Simulation summary

Task: estimate the DFT-r2SCAN result for the (211) surface of BeGeAs2 (I-42d).
Answer: surface energy per unit area 1.00 J m-2